First-principles data

At the PET-OMAD-S (machine-learned potential) level, Si substituting for Al in Ag4Zn2Al in Cmmm (1 in 4) shows a substitution energy E_sub of 0.53 eV.